First-principles data

(010) AlGa2As3 surface (space group No. 44), d_slab = 6.1 Å by PBE → E_vac − E_CBM 4.86 eV
(010) SnGe2C3 surface (space group No. 44), hydrogen-terminated film, 15.0 Å thick by PBEsol → E_vac − E_CBM 2.73 eV